Computed values

crystal, system, functional, remark, "common logarithm of the rate constant of the back reaction in s⁻¹ per site, at 300 °C and unit coverages"
the reaction Ir(EtCp)* → Ir(cyclo[C(CH2CH2)CHCHCHCH])* + H* on Ir(100), -, harmonic transition-state theory on r2SCAN+rVV10//rev-vdW-DF2, "the same calculation in rev-vdW-DF2 missed its lab check on barriers; an adsorbate's ring lies on the surface, and has nearly left its metal", 2.7
step HCOOH* → HCO* + OH* on the (0001) surface of ruthenium precovered with 1.3 (Cp) per nm², lateral cell area: 1.59 nm², harmonic transition-state theory on r2SCAN+rVV10//rev-vdW-DF2, the same calculation in rev-vdW-DF2 missed its lab check on clean surfaces' barriers; an adsorbed state may be short-lived, 4.8
MoO(OH)I2(ads) → MoO2I2(ads) + H(ads) on the Mo(111) surface, -, harmonic transition-state theory on r2SCAN+rVV10//rev-vdW-DF2, the same calculation in rev-vdW-DF2 missed its lab check on barriers; a bond is so stretched that an adsorbate may be little more than its pieces, -4.2
H2* → 2H* step on Rh(111) precovered with methylcyclopentadienyl (MeCp) at 2.5 per nm², lateral cell area: 1.57 nm², harmonic transition-state theory on RPBE//rev-vdW-DF2, "no saddle, as the path falls straight to the products", 6.5